Calculations on Ni5O6 (space group C2/m) with r2SCAN+U yield a bulk modulus B of 165 GPa.